Q: What does PET-OMat-S (machine-learned potential) give for Pd<sub>4</sub>GeSi (space group P-6m2)?
A: The atomic volume is 14.9 Å³/atom.